DFT results

Cu3AgPO2 (P1) | r2SCAN+rVV10 | V/N 13.0 Å3/atom
RuRe2O6 (Pbcn) | DFT-r2SCAN | V/N 10.3 Å3/atom